{"formula": "hydroxylated α-Al2O3(0001), with 15.3 bridging OH per nm²", "case": "Al atom (in C2H5Al; bonded to C, and to 3 O of the surface) of the adsorbed product of the step O-H* + O-AlEt2* → (O)2AlEt* + C2H6 (earlier: AlEt3 monomer binds at O-H and loses Et as C2H6), coverage 0.73 per nm²", "xc": "HSE06 ΔSCF on r2SCAN+rVV10 geometries", "remark": "its lab check passed, but had no case like this; its calibration, in a metal, may not carry over; the product may have lower forms", "Al 2p3/2 XPS peak position on a binding-energy scale zeroed at the adsorbate-free surface's vacuum level and calibrated with one measured line [eV]": 77.23}